Calculated properties

Formula & Symmetry & System & Method & Remark & Result & experiment \\
\hline
Ga4Al2P3As3 & P3m1 & neutral P-on-Al antisite (next to 4 P), 36-atom cell, from the pure elements & DFT (r2SCAN) & - & formation energy 3.35 eV & - \\
ordered Ta0.5Nb0.5C(110) surface & No. 123 & 6.6 Å film & DFT (r2SCAN) & doubtful & near-Fermi-level density of states (DOS, window half-width ≈ 0.2 eV) 0.374 states/eV per atom & - \\
intermetallic ScNbGa2 & - & slab cut parallel to the (110) plane, about 8 Å thick, with Ta for the outermost Nb & DFT (PBEsol) & - & vacuum work function 3.84 eV & - \\
ordered Hf0.5Ti0.5O2 & No. 7 & - & GW (G₀W₀@PBE) & - & calculated energy band gap 4.64 eV & Hf0.5Ti0.5O2 (orthorhombic, Pbcn): optical gap = 3.42 eV (nanostructure, nanocrystalline sputtered film, allowed indirect transition, optical transmission) \\
intermetallic NbRu2Al(110) surface & No. 225 & 8.7 Å film & PET-OMAD-S (machine-learned potential) & - & surface formation energy 2.67 J/m2 & - \\
yttrium tantalum oxide (Y3TaO7) & No. 63 & Zr_{Y} defect (8-fold site), 8.33% Zr & DFT (PBE) & - & total magnetic moment per cell 0.999 Bohr magnetons; maximum local spin moment 0.436 Bohr magnetons & - \\
wurtzite InSb & P63mc & (10-10) surface, 16.1 Å film & MACE-MPA-0 (machine-learned potential) & - & surface formation energy 0.37 J/m2 & - \\
ordered HgSe0.4Te0.6 & No. 5 & - & PET-OMat-S+D3(BJ) (machine-learned potential) & - & VRH shear modulus G 13.16 GPa; Hill Young's modulus E_H 35.73 GPa & - \\
LiNbO3-type LiTaO3(11-20) surface & - & 10.3 Å film & PBE0@PBE & - & calculated energy band gap 6.00 eV & bulk LiTaO3 (R3c): band gap = 4.7 eV \\
rutile (TiO2) & - & neutral H_{i} defect, 24-atom cell & hybrid DFT (HSE06) & doubtful & total magnetic moment per cell 0.500 Bohr magnetons; maximum local spin moment 0.101 Bohr magnetons & - \\
rhombohedral Bi2Se3 & No. 166 & nanosheet, 2 layers & r2SCAN+rVV10 & - & VBM depth below vacuum 5.80 eV & - \\
ordered PdSi0.25Ge0.75 & No. 6 & - & DFT (PBE) & doubtful: it includes the strain energy of another functional's geometry & ΔE_mix vs. Pnma PdSi and Pnma PdGe 4.671 meV/atom & - \\
ordered Hf0.5Zr0.5O2(110) surface & No. 88 & 3.6 Å film & DFT (r2SCAN) & - & VBM depth below vacuum 6.42 eV & - \\
Mo1 S1 Se1 & No. 8 & Br_{S} defect (site 1 of 4), 12.5% Br & PBE+D3(BJ) & - & unit cell dimension a 25.61 Å; lattice constant b 3.220 Å; c-axis length 5.574 Å; mean dopant-site bond length (CN = 3) 2.642 Å; per-atom volume change ΔV/V_0 1.146 % & - \\
Cd1 H2 O2 & No. 164 & - & PBEsol+D3(BJ) & - & average electron effective mass 0.30 m₀ & - \\
magnesium cadmium zinc sulfide (Mg2CdZn3S6) & No. 156 & neutral V_{Mg} defect (site 2 of 2), 36-atom cell, from the pure elements & PET-OMat-S (machine-learned potential) & - & formation energy 5.26 eV & - \\